Calculated properties

Crystal, Symmetry, System, Theory, Remark, Result
PbVO2H, P4/mmm, -, PBEsol+DMFT, not the ground state, calculated band gap 0.0 eV
Rb2K2BeAsP, R3m, -, HSE06, -, calculated band gap 1.5 eV
NiRh₃Si₈, "Pm-3m, #221", -, PET-OMAD-S (machine-learned potential), -, bulk modulus 161 GPa
Au₃CaSi, "I4mm, #107", -, HISS, doubtful: it relaxed to a cell whose proportions differ from the given one's by over 8%, volume 21 Å³/atom
stannite-type Cu₂HgSiTe₄, -, -, LDA, -, formation energy -0.1 eV/atom
hcp Ru, "P6₃/mmc, #194", "+2% [1-100] uniaxial strain, lateral dimensions fixed", PET-MAD-S 1.6 (machine-learned potential), -, lowest optical phonon at the zone centre (negative if imaginary) 183.1 cm⁻¹
NiRuSi₂Zr, "I-4m2, #119", -, HSE06, -, lowest optical phonon at the zone centre (negative if imaginary) 145.4 cm⁻¹
BrI₂, "C2, #5", uniaxially strained by +2% along [010], rVV10, -, lowest optical phonon at the zone centre (negative if imaginary) 26.95 cm⁻¹
Mg₄Nb₂O₉, "P6₃/m, #176", -, r²SCAN, -, calculated band gap 4.5 eV
GaN₂Sc, "P-3m1, #164", -, HSE06, -, calculated smallest direct gap 2.094 eV
LaPSeY, "R3m, #160", -, PBEsol, -, density of states within about 0.2 eV of the Fermi level 0.359 states/eV per atom; mean Fermi velocity 6.465 10⁵ m/s; shear modulus (Hill average) 47.61 GPa; Young's modulus (Hill average) 119.8 GPa; elastic constant C11 142.8 GPa; elastic constant C12 41.83 GPa
Hf3TaCN3, Pm-3m, -, LDA, -, density of states within about 0.2 eV of the Fermi level 0.290 states/eV per atom
Al₂CuNaO₄, "R-3m, #166", 2/2 SL, GAM, -, formation energy -1.7 eV/atom
BaCa2I4Br2, C2, -, r²SCAN+D4, -, mean electronic relative permittivity 3.232; long-wavelength refractive index (mean over directions) 1.798
Mg2Zn3Se4Te, Imm2, -, r²SCAN, doubtful, hole mass (harmonic mean over directions) 0.672 m_e
Ba₂OS₃Ti, "Immm, #71", at the lattice parameters of Ba₂HfOS₃, r²SCAN, -, lowest optical phonon at the zone centre (negative if imaginary) -515.0 cm⁻¹
AuPSr₂, "R-3m, #166", -, PBEsol, -, lowest optical phonon at the zone centre (negative if imaginary) 67.12 cm⁻¹; mean lattice thermal conductivity at 300 K 1.148 W/(m K); lattice thermal conductivity across the c axis at 300 K 1.220 W/(m K); lattice thermal conductivity along the c axis at 300 K 1.005 W/(m K); mean lattice thermal conductivity at 300 K with a single isotope of each element 1.149 W/(m K)
HfLi₂O₃, "Cmmm, #65", -, SCAN+rVV10, -, calculated smallest direct gap 5.154 eV
Cu₅Pd, "P-62m, #189", -, r²SCAN, -, volume 12 Å³/atom
Al₃Ga₃InP₄Sb₃, "Cm, #8", -, r²SCAN+rVV10, -, hole mass (harmonic mean over directions) 0.309 m_e; energy of mixing from InGa6P4Sb3 and InAl6P4Sb3 in the Cm structure 2.286 meV/atom
FrLuTe₂, "P6₃/mmc, #194", -, PBEsol, -, volume 37 Å³/atom
Ag₂AuHf, "I4/mmm, #139", -, rSCAN, -, volume 18 Å³/atom
Al₄MoTi₃, "C2, #5", -, r²SCAN, -, volume 16 Å³/atom
BiCo₄In₄Sb₃, "P-43m, #215", uniaxially strained by +1% along [110], r²SCAN+SOC, -, calculated band gap 0.0 eV
Cu₂InPd₂Sn, "I4mm, #107", -0.8% equibiaxial strain in (110), PBEsol, -, volume 16 Å³/atom
AlCa₂O₆Ta, "Fm-3m, #225", -, GAM, -, bulk modulus 173 GPa
AsCaPt, "P-6m2, #187", -, r²SCAN, -, density 8.047 g/cm³; mean distance to the nearest neighbour 2.692 Å; lattice constant a 4.223 Å; lattice constant c 4.142 Å; mean distance from the Ca site to its 12 nearest neighbours 3.199 Å
CrMo₂NbO₆, "R3, #146", at the lattice parameters of VMo₂CrO₆, r²SCAN+rVV10, doubtful, density of states within about 0.2 eV of the Fermi level 0.209 states/eV per atom; spin polarisation near the Fermi level -71.02 %; largest spin moment on one atom 2.057 μB
BaBiO₆Pt, "P312, #149", uniaxially strained by -0.5% along [11-20], HSE06, doubtful: the cell isn't fully relaxed, volume 16 Å³/atom
Lu2PbF2, R-3m, -, HSE06+D3(BJ), -, formation energy -2.0 eV/atom
hexagonal-diamond Ge, P63/mmc, +3% uniaxial strain along [1-100], HLE17, -, calculated band gap 0.0 eV
La₃S₄Y, "Cmmm, #65", -, PET-OMAD-S (machine-learned potential), without LO-TO splitting, highest zone-center phonon frequency 284 cm-1